Calculated properties

AlCl₃ on the 0.25 ML fcc-O (2×2) precovered Ir(111) surface, associative (non-dissociative) adsorption at 0.98 nm⁻² by vdW-DF2 → minimum Al-O distance between adsorbate Al and surface O 1.83 Å